1. TiN/AlN/GaN heterostructure under +0% strain with seven AlN monolayers and In in monolayer 6 of the channel: DFT-PBEsol (remark: planes in order from the GaN) sheet electron density 10.9 10¹²/cm², smallest buckling of any nitride plane 0.57 Å, depth of the 2DEG 11.9 Å, subband level spacing ΔE_sub 0.744 eV
2. NbN on nitride planes Al·Al·Al·Ga·Al·Al·Ga·Al·Al·Ga·Al on GaN at +0% strain, In in channel plane 4: DFT-PBEsol (remark: planes in order from the GaN) sheet electron density 16.3 10¹²/cm², mean height of the potential barrier 1.34 eV, smallest buckling of any nitride plane 0.56 Å, depth of the 2DEG 7.68 Å, subband level spacing ΔE_sub 0.992 eV
3. −2.2%-strained GaN with In in channel plane 2, separated from the TiC overlayer by 13 ML of AlN: LDA (remark: planes in order from the GaN) sheet electron density 18.1 10¹²/cm², mean height of the potential barrier 2.47 eV, smallest buckling of any nitride plane 0.58 Å, depth of the 2DEG 3.48 Å, subband level spacing ΔE_sub 1.07 eV